{"compound": "Sc(C6H4O2)2(H2O)2⁻ (aq)", "system": "octahedral, singlet, ligand bound by 4 phenolic O; ligand, in any protonation state: catecholate", "method": "B3LYP-D4/C-PCM with 12 explicit outer waters", "mean bond length from Sc to the ligand's phenolic O [Å]": 2.099, "mean Sc–O(water) bond distance [Å]": 2.192, "H-bond count with outer waters (solute as donor)": 4, "number of H-bonds accepted by the solute from the outer waters": 7}
{"compound": "aqueous [Sc(C6H4O2)(H2O)4]⁺ ion", "system": "octahedral, singlet, ligand bound by 2 phenolic O; ligand, in any protonation state: catecholate", "method": "B3LYP-D4/C-PCM with 12 explicit outer waters", "mean bond length from Sc to the ligand's phenolic O [Å]": 2.071, "mean Sc–O(water) bond distance [Å]": 2.161, "H-bond count with outer waters (solute as donor)": 8, "number of H-bonds accepted by the solute from the outer waters": 5}